First-principles data

r²SCAN gives a Ge_{C} center in trigonal Hf2TiCN2 in P3m1, No. 156 (1 out of 4) a substitution energy E_sub of 4.09 eV.